First-principles data

- monoclinic Na2Co2F7 (C2/m): HSE06 hybrid DFT maximum absolute site-projected moment within Co spheres 3.21 μB, maximum absolute site-projected moment within F spheres 0.10 μB
- orthorhombic ZrSnSe3S (Pmn2_1): HSE06 hybrid DFT calculated band-gap energy 0.24 eV
- triclinic C12H12O3S (P-1): r2SCAN meta-GGA r2SCAN band gap without spin-orbit coupling 3.34 eV
- tetragonal Ca5Ag4Sn (P4/mmm): r2SCAN meta-GGA Ca 3d PDOS at E_F (states/eV/Ca atom) 0.64, Ag 4d PDOS at E_F (states/eV/Ag atom) 0.027, Sn 5s PDOS at E_F (states/eV/Sn atom) 0.035, Sn 5p PDOS at E_F (states/eV/Sn atom) 0.40
- triclinic Na6Be8O11 (P-1): r²SCAN shifted to the HSE06 gap n (λ = 589 nm, E at 60° to b) 1.57, n (λ = 589 nm, E at 35° to a) 1.57, n (λ = 589 nm, E at 23° to c) 1.59
- Mg2Pt3Si2 (R3m): r2SCAN meta-GGA ħω_p (intraband, unscreened) 5.00 eV, lowest principal unscreened plasma frequency 4.50 eV, energy of the lowest plasmon mode 18.47 eV, plasmonic figure of merit −ε′/ε″ at 633 nm 0.43, solar-weighted absorptance of an optically thick sample 40 %, luminous transmittance of a 10 nm thick film 36 %
- rhombohedral Ti8C3O3N (R-3m): r2SCAN meta-GGA (remark: metallic, and in good metals electrons carry most of the heat) ratio of bulk modulus to shear modulus 1.74, longitudinal wave velocity 8.78 km/s, transverse speed of sound 5.00 km/s, Debye-averaged speed of sound 5.56 km/s, Debye temperature T_D 757 K, minimum lattice contribution to the thermal conductivity 2.2 W m-1 K-1
- rhombohedral Pb4SnTeS4 (R3m): r²SCAN+rVV10 shifted to the HSE06 gap n_o(589 nm) 5.27, refractive index along the c axis at 589 nm 5.11